Simulation summary

With rSCAN, we obtain for a neutral S-on-Se antisite (site 1 of 2) in Ge4SSe2Te [Pm] (32-atom cell, from the pure elements) (remark: doubtful: it includes the strain energy of another functional's geometry) an energy of formation of -0.07 eV.
With PET-OMat-S (machine-learned potential), we obtain for neutral Vac_{Te} (site 4 of 6) in a sheet of InBi₂SbTe₆ (20-site supercell, all Δμ = 0 relative to the elemental phases) an energy of formation of 1.52 eV.
With PBEsol, we obtain for neutral Vac_{Ga} in gallium mononitride (36-atom supercell, Ga-rich conditions) (remark: doubtful: it includes the strain energy of another functional's geometry) an energy of formation of 7.78 eV.
With r2SCAN, we obtain for neutral Liᵢ in wurtzite magnesium telluride (36-atom supercell, Te-rich conditions) an energy of formation of 1.00 eV.